Be2CdSe2Te [Cmc2_1, No. 36] by PET-MAD-S 1.6 (machine-learned potential) → lowest optical phonon at the zone centre (negative if imaginary) 50.64 cm⁻¹
carborundum [P3m1, No. 156], biaxial ε∥ = -1.5%, (11-20) plane by Tersoff (force field) (remark: doubtful: the result may have an error that comes from the set-up or the analysis) → lowest optical phonon at the zone centre (negative if imaginary) 170.1 cm⁻¹
Al7P3As3Sb [R3m, No. 160] by r²SCAN → lowest optical phonon at the zone centre (negative if imaginary) 42.54 cm⁻¹, mean lattice thermal conductivity at 300 K 36.90 W/(m K), lattice thermal conductivity across the c axis at 300 K 46.19 W/(m K), lattice thermal conductivity along the c axis at 300 K 18.31 W/(m K), mean lattice thermal conductivity at 300 K with a single isotope of each element 37.16 W/(m K)
CaYPtGa [Amm2, No. 38] by PET-OMAD-S (machine-learned potential) → lowest optical phonon at the zone centre (negative if imaginary) 96.59 cm⁻¹
BaZnO2 [Cmcm], +1% biaxial strain in the (010) plane by r²SCAN → lowest optical phonon at the zone centre (negative if imaginary) 80.50 cm⁻¹, mean electronic relative permittivity 4.122, long-wavelength refractive index (mean over directions) 2.030
InAl3AsBi3 [Amm2, No. 38] by BEEF-vdW → lowest optical phonon at the zone centre (negative if imaginary) 33.31 cm⁻¹
AuCuSb [F-43m, No. 216] by r²SCAN → lowest optical phonon at the zone centre (negative if imaginary) 87.10 cm⁻¹
K2Na2SnO4 [C2/m, No. 12], keeping the K2Na2PbO4 lattice by GGA-PBEsol → lowest optical phonon at the zone centre (negative if imaginary) 83.54 cm⁻¹
CaMgZn2Al [I-4m2, No. 119], +1.5% biaxial strain parallel to (001), zero out-of-plane strain by SOGGA → lowest optical phonon at the zone centre (negative if imaginary) 105.4 cm⁻¹
In2Ga4AlSb7 [Imm2, No. 44] by PET-OMAD-S+D3(BJ) (machine-learned potential) → lowest optical phonon at the zone centre (negative if imaginary) 31.18 cm⁻¹
ScCuSe2 [R-3m, No. 166] by PET-OMat-S (machine-learned potential) → lowest optical phonon at the zone centre (negative if imaginary) 75.68 cm⁻¹
KAuC2 [P4_2/mmc, No. 131] by HSE → lowest optical phonon at the zone centre (negative if imaginary) 23.82 cm⁻¹
Sc2Se2Te [Immm, No. 71] by GGA-PBEsol → lowest optical phonon at the zone centre (negative if imaginary) 48.18 cm⁻¹
indium(III) nitride, ε_[11-20] = -2.4%, uniaxial by PET-MAD-S 1.6 (machine-learned potential) → lowest optical phonon at the zone centre (negative if imaginary) 83.42 cm⁻¹
BaNi2Al2 [C2/m, No. 12] by GGA-PBEsol → lowest optical phonon at the zone centre (negative if imaginary) 28.89 cm⁻¹
ordered Cu2Sn0.5Si0.5S3 [Cm, No. 8], biaxial ε∥ = -2.4%, (001) plane by GGA-PBEsol → lowest optical phonon at the zone centre (negative if imaginary) 62.32 cm⁻¹